DFT results

According to r2SCAN+rVV10, Cs2NaCmI6 (Fm-3m) has a Vzz(Cs) of 0.00 ×10²¹ V/m², a Vzz(Na) of 0.00 ×10²¹ V/m², a principal component of the electric field gradient tensor at curium of 0.00 ×10²¹ V/m², a Vzz(I) of 11.3 ×10²¹ V/m², a (Vxx − Vyy)/Vzz at the I site of 0.00 and an abs(CQ) for I of 187 MHz.